First-principles data

[PBEsol] CaNbB4 [P6/mmm], (11-20) surface, 9.3 Å film: vacuum work function = 3.6 eV
[vdW-DF2] trigonal WMoC [P-3m1], neutral Mo antisite on the W site, 24-atom cell: density of states N(E) averaged over approximately E_F ± 0.4 eV = 0.576 states/eV per atom
[r2SCAN] trigonal SrMgAg2Zn2 [P-3m1], (11-20) surface plane, 9.0 Å film (remark: doubtful): density of states N(E) averaged over approximately E_F ± 0.2 eV = 0.478 states/eV per atom
[HSE06@PBE] InGaSSe [Cm], sheet, 2 layers (remark: doubtful): ionisation energy = 5.8 eV
[r2SCAN+SOC] orthorhombic CaIrInGa2Al [Pmma]: formation enthalpy = -0.6 eV per atom
[LDA] In7GaSe4S4 [P1], neutral In vacancy (site 3 of 7), 32-atom cell, from the pure elements (remark: doubtful: it includes the strain energy of another functional's geometry): E_form = 2.7 eV
[SOGGA] tetragonal Mg2ScZn [I4/mmm], (100) surface plane, 6.8 Å film: vacuum work function = 3.7 eV
[v2-sregTM] monoclinic RbO2F2 [C2/m], (010) surface plane, 8.8 Å film: electron affinity (EA) = 5.3 eV
[r2SCAN+D3(BJ)] orthorhombic discandium trisulfide [Fddd], Sb-for-Sc substitution (site 1 of 2), 1 in 16: ΔE_sub = 5.2 eV
[HSE06] trigonal ZrTiAs2 [P-3m1], (11-20) surface plane, 3.7 Å film: calculated VBM–CBM gap = 0.0 eV
[HSE06+D3(BJ)] trigonal Pd4SeS7 [P3m1]: formation enthalpy = -0.3 eV per atom
[MACE-MPA-0 (machine-learned potential)] Y2Sc3SiTe5 [C2/m]: compression modulus = 48 GPa
[r2SCAN] Fe3PtNi3 [I4mm], (100) surface, 6.4 Å film: density of states N(E) averaged over approximately E_F ± 0.2 eV = 0.732 states/eV per atom, spin polarisation near the Fermi level = -52.77 %, largest local spin magnetic moment μ_spin = 3.288 μB
[r2SCAN] orthorhombic ZrTa5NiGe2 [Amm2]: mean Ta–neighbor distance (2 nearest neighbors) = 2.642 Å
[r2SCAN] tetragonal WCo2Pt [P4/mmm]: cell parameter a = 3.790 Å, lattice constant c = 3.530 Å, volumetric mass density = 16.27 g/cm³, mean nearest-neighbor separation = 2.590 Å, mean Pt–neighbor distance (12 nearest neighbors) = 2.620 Å
[optB88-vdW] monoclinic NbW3S3Se5 [Pm]: density of states N(E) averaged over approximately E_F ± 0.4 eV = 0.268 states/eV per atom
[SCAN+rVV10] Hg4Zn2Se3Te3 [Pm], As substituting for Se (site 1 of 3), 1 in 6 (remark: doubtful: it includes the strain energy of another functional's geometry): ΔE_sub = 1.0 eV
[SevenNet-0 (machine-learned potential)] trigonal Zr8NO2 [P-3m1]: formation enthalpy = -1.3 eV per atom
[HSE06] monoclinic AgAuS2 [P2_1/c], Se-for-S substitution (3-fold site), 6.25% Se: cell parameter a = 6.313 Å, lattice constant b = 8.956 Å, lattice constant c = 6.486 Å, average of the 3 shortest interatomic distances from the doping site = 2.501 Å, volumetric strain based on volume per atom = 0.831 %
[r2SCAN] rhombohedral Ga4AlPSb4 [R3m]: cell volume per atom = 27 A^3/atom
[SevenNet-l3i5 (machine-learned potential)] monoclinic Ti5TaN6 [C2/m], (010) surface plane, 4.5 Å film: surface energy = 2.8 J/m²
[HSE06] tetragonal Rb4KI5 [I4/mmm], (100) surface plane, 10.2 Å film: calculated VBM–CBM gap = 4.3 eV
[r2SCAN] tetragonal nickel cobalt sulphide [I4_1/amd], Fe-for-Ni substitution, 1 in 4: ΔE_sub = 0.9 eV
[HSE06+D3(BJ)] orthorhombic ZrSnS3Se [Pmn2_1]: calculated width of the largest electronic gap close to E_F = 0.761 eV, calculated gap between the highest occupied and lowest unoccupied levels = 0.761 eV
[r2SCAN] Nb [Im-3m], Rh substituting for Nb, 1 in 32: cell parameter a = 3.293 Å, average of the 8 shortest interatomic distances from the doping site = 2.822 Å, volumetric strain based on volume per atom = -1.103 %
[PET-OMat-S (machine-learned potential)] tetragonal Ir4Ni5 [I4/mmm], (110) surface plane, 5.5 Å film: surface energy = 2.5 J/m²
[PET-OMAD-S (machine-learned potential)] La2Pd5Si2 [P4/mmm], neutral Pd vacancy (12-fold site), 36-atom cell, from the pure elements: E_form = 1.2 eV
[PET-MAD-S 1.6 (machine-learned potential)] orthorhombic La5Pd2Ga [Fmmm], neutral native Ga interstitial, 32-atom cell, from the pure elements: E_form = -0.4 eV
[LDA] Ga4NP3 [P3m1], neutral P-on-Ga antisite (site 2 of 4), 32-atom cell, from the pure elements (remark: doubtful: it includes the strain energy of another functional's geometry): E_form = 1.2 eV
[vdW-DF3-opt2] YAu2 [I4/mmm], (001) surface, 13.4 Å film: vacuum work function = 4.9 eV
[DD-r2SCANH] SiO2 [P1], Sb substituting for Si (site 1 of 4), 1 in 16: calculated gap between the highest occupied and lowest unoccupied levels = 5.579 eV, total spin magnetic moment of the cell = 1 μB, largest local spin magnetic moment μ_spin = 0.372 μB
[r2SCAN] tetragonal HfTi4N4 [I4/m]: formation enthalpy = -1.8 eV per atom